## Si2H6 on Si-precovered Mo(110) (10.7 Si/nm²), surface cell area 1.12 nm²
optB88-vdW//rev-vdW-DF2 results
remark: the same calculation in rev-vdW-DF2 missed its lab check on clean surfaces
chemisorption or physisorption energy (negative if bound): -0.47 eV

## H2 on the hydroxylated (0001) surface of hexagonal La2O3 carrying 10.0 OH groups per nm², molecularly adsorbed at 0.83 per nm²
RPBE-D3//r2SCAN+rVV10 results
remark: not checked against measurements; one of several forms of this termination; the surface is metastable, as it has a lower form
E_slab+ads − E_slab − E_ads,free: -0.13 eV

## CH3C(CH3)NH* on Al-terminated Al3Ta(110)
RPBE//rev-vdW-DF2 results
remark: the same calculation in rev-vdW-DF2 missed its lab check
chemisorption or physisorption energy (negative if bound): -0.65 eV
energy of formation from CH4(g), NH3(g) and H2(g): 2.83 eV

## CH3C(CH2)OH* on Al-terminated RuAl(100)
optB88-vdW//rev-vdW-DF2 results
remark: the same calculation in rev-vdW-DF2 missed its lab check
chemisorption or physisorption energy (negative if bound): -1.48 eV
energy of formation from CH4(g), H2O(g) and H2(g): 1.83 eV

## HF adsorbate on Si(110) with a complete Si–H termination layer, molecularly adsorbed at 0.80 per nm²
HSE06-D3//r2SCAN+rVV10 results
remark: not checked against measurements
E_slab+ads − E_slab − E_ads,free: -0.13 eV

## propane adsorbed on α-cristobalite SiO2(101) with 4.9 single silanols per nm², molecularly adsorbed at 0.61 per nm²
r2SCAN+rVV10 results
remark: this method missed its lab check
E_slab+ads − E_slab − E_ads,free: -0.31 eV

## Hf(NEtMe)4 adsorbed on amorphous InGaZnO4 with 6.9 OH per nm², molecularly adsorbed at 0.43 per nm²
HSE06-D3//r2SCAN+rVV10 results
remark: not checked against measurements; one small patch, and a learned potential made the glass; the surface is metastable, as it has a lower form; at best metastable, as a reacted form is lower in r2SCAN+rVV10
E_slab+ads − E_slab − E_ads,free: -2.51 eV

## atomic F adsorbed on bare MgO(100), coverage 0.71 per nm²
r2SCAN+rVV10 results
remark: not checked against measurements
E_slab+ads − E_slab − E_ads,free: -1.99 eV
adsorption energy using one-half the total energy of free F2 as the zero: -1.12 eV

## HfCl4 on Ir(111) bearing a (2×2) quarter layer of O at fcc sites, molecularly adsorbed at 0.98 per nm²
rev-vdW-DF2 results
remark: not checked against measurements
E_slab+ads − E_slab − E_ads,free: -2.06 eV

## HCHO on the Mo/Si-terminated (110) surface of tetragonal MoSi2
RPBE//rev-vdW-DF2 results
remark: the same calculation in rev-vdW-DF2 missed its lab check
chemisorption or physisorption energy (negative if bound): -1.08 eV
energy of formation from CH4(g), H2O(g) and H2(g): 1.29 eV

## hexafluorobutadiene adsorbed on β-Si3N4(0001) with 6.0 F and 6.0 NH per nm², coverage 0.67 per nm², intact
HSE06-D3//r2SCAN+rVV10 results
remark: not checked against measurements
E_slab+ads − E_slab − E_ads,free: -0.41 eV

## NH2 on an initially clean (110) surface of In0.5Ga0.5As, molecularly adsorbed at 0.69 per nm²
rev-vdW-DF2//r2SCAN+rVV10 results
remark: the same calculation in r2SCAN+rVV10 missed its lab check; the alloy is an ordered stand-in
E_slab+ads − E_slab − E_ads,free: -1.87 eV

## HexSH adsorbed on bare W(110), molecularly adsorbed at 0.88 per nm²
r2SCAN+rVV10 results
remark: this method missed its lab check; at best metastable, as a reacted form is lower in r2SCAN+rVV10
E_slab+ads − E_slab − E_ads,free: -2.35 eV

## cyclo[CH(CH3)CH2CH2CH2CH2] adsorbed on Pt(111)
RPBE//rev-vdW-DF2 results
remark: the same calculation in rev-vdW-DF2 missed its lab check
chemisorption or physisorption energy (negative if bound): 0.35 eV
formation energy (reference species: CH4(g), H2(g)): 5.21 eV

## 1,3-diisopropyltriazene adsorbed on hydroxylated α-Al2O3(0001), with 15.3 bridging OH per nm², molecularly adsorbed at 0.73 per nm²
RPBE-D3//r2SCAN+rVV10 results
remark: not checked against measurements
E_slab+ads − E_slab − E_ads,free: -1.13 eV

## hexafluorobutadiene adsorbed on hydroxylated anatase TiO2(001), with 4.7 terminal OH per nm², coverage 0.78 per nm², intact
ωB97M-V//r2SCAN+rVV10 results
remark: not checked against measurements; the real surface's reconstruction is left out
E_slab+ads − E_slab − E_ads,free: -0.58 eV

## BuSH adsorbed on Si0.5Ge0.5(100)-(2×1), with one H on each dimer atom, molecularly adsorbed at 0.82 per nm²
HSE06-D3//r2SCAN+rVV10 results
remark: not checked against measurements; one random arrangement of the alloy
E_slab+ads − E_slab − E_ads,free: -0.50 eV

## atomic I adsorbed on Al/Ni-terminated NiAl(110) precovered with 7.5 Cl per nm², 0.94 nm² cell
rev-vdW-DF2 results
remark: this method missed its lab check on clean surfaces
chemisorption or physisorption energy (negative if bound): -2.73 eV
E_ads − E_ads(clean surface), positive if weaker: 0.01 eV

## HfCl4 on a suspended single layer of MoSe2, molecularly adsorbed at 0.66 per nm²
RPBE-D3//r2SCAN+rVV10 results
remark: not checked against measurements
E_slab+ads − E_slab − E_ads,free: -0.52 eV

## SiH3(NiPr2) adsorbate on the clean (0001) surface of ruthenium, molecularly adsorbed at 0.99 per nm²
rev-vdW-DF2 results
remark: the same calculation in r2SCAN+rVV10 missed its lab check; at best metastable, as a reacted form is lower in r2SCAN+rVV10
E_slab+ads − E_slab − E_ads,free: -0.85 eV

## Sn(NMe2)4 adsorbed on a free monolayer of MoS2, molecularly adsorbed at 0.72 per nm²
ωB97M-V//r2SCAN+rVV10 results
remark: not checked against measurements
E_slab+ads − E_slab − E_ads,free: -0.93 eV

## TiCl4 adsorbed on Cl-terminated Ge(100)-(2×1) with one Cl per dimer atom, molecularly adsorbed at 0.78 per nm²
rev-vdW-DF2//r2SCAN+rVV10 results
remark: not checked against measurements
E_slab+ads − E_slab − E_ads,free: -0.26 eV

## CH3NCH2* on Si-terminated NbSi2(10-12)
optB88-vdW//rev-vdW-DF2 results
remark: the same calculation in rev-vdW-DF2 missed its lab check
chemisorption or physisorption energy (negative if bound): -1.84 eV
energy of formation from CH4(g), NH3(g) and H2(g): 1.21 eV

## atomic F adsorbed on amorphous Si2N2O with 1.7 NH2, 3.4 OH and 3.4 NH per nm², coverage of 0.85 nm⁻²
r2SCAN+rVV10 results
remark: not checked against measurements; one small patch, and a learned potential made the glass; the surface is metastable, as it has a lower form; a bond of the surface opens
E_slab+ads − E_slab − E_ads,free: -3.57 eV
adsorption energy using one-half the total energy of free F2 as the zero: -2.70 eV

## N2 on Si-terminated MnP-type RhSi(011), axes b < a < c
optB88-vdW//rev-vdW-DF2 results
remark: the same calculation in rev-vdW-DF2 missed its lab check
chemisorption or physisorption energy (negative if bound): -0.15 eV
formation energy (reference species: NH3(g), H2(g)): 1.40 eV

## AlBr2I* on Al/Sc-terminated Al3Sc(111)
RPBE//rev-vdW-DF2 results
remark: the same calculation in rev-vdW-DF2 missed its lab check; some starts fell apart, so it may be short-lived
chemisorption or physisorption energy (negative if bound): -1.22 eV
formation energy referenced to solid Al and gas-phase HBr, HI and H2: -4.05 eV

## SiHMe3 adsorbed on amorphous HfO2 with 6.7 OH per nm², molecularly adsorbed at 0.84 per nm²
r2SCAN+rVV10 results
remark: not checked against measurements; one small patch, and a learned potential made the glass
E_slab+ads − E_slab − E_ads,free: -0.75 eV

## Cu(acac)2 adsorbed on Al-terminated θ-CuAl2(001) precovered with 1.6 CH3CH(CH2)CH3 per nm², 1.83 nm² cell, acac: acetylacetonate
optB88-vdW//rev-vdW-DF2 results
remark: the same calculation in rev-vdW-DF2 missed its lab check on clean surfaces; a bond is so stretched that an adsorbate may be little more than its pieces; the layer rearranges into a lower form than its reference; a pose with a barely broken bond is lower; an adsorbed state may be short-lived; it may split as it lands
chemisorption or physisorption energy (negative if bound): -4.75 eV

## HfCp2Me2 adsorbed on bare β-Mo2N(001), coverage 0.69 per nm², intact
r2SCAN+rVV10 results
remark: this method missed its lab check; partly dissociated, with a bond stretched by over 18%; the surface is metastable, as it has a lower form
E_slab+ads − E_slab − E_ads,free: -2.53 eV

## Ru(EtCp)2 adsorbed on fluorinated β-Ga2O3(010), with 2.9 terminal F and 8.7 bridging F per nm², molecularly adsorbed at 0.73 per nm²
rev-vdW-DF2//r2SCAN+rVV10 results
remark: not checked against measurements; the surface is metastable, as it has a lower form; a bond of the surface opens
E_slab+ads − E_slab − E_ads,free: -1.61 eV

## SiH2Cl2 adsorbed on Ni/Si-terminated NiSi(111) precovered with 1.9 (Cp) per nm², 1.54 nm² cell
optB88-vdW//rev-vdW-DF2 results
remark: the same calculation in rev-vdW-DF2 missed its lab check on clean surfaces; an adsorbed state may be short-lived
chemisorption or physisorption energy (negative if bound): -0.58 eV

## HfCp(NMe2)3 adsorbed on bare bixbyite In2O3(111), molecularly adsorbed at 0.56 per nm²
r2SCAN+rVV10 results
remark: not checked against measurements
E_slab+ads − E_slab − E_ads,free: -2.70 eV